DFT results

| Crystal | Space group | Case | Method | Mean distance from S to 2 Ge neighbours (for the defect's S, 64-site cell, one k-point) [Å] | Net spin moment [μB] |
|---|---|---|---|---|---|
| diamond-cubic Ge | Fd-3m | S at a substitutional site next to Bi at a substitutional site, at the measured lattice, charge -1, Cs symmetry | DFT-r2SCAN | 2.279 | 0 |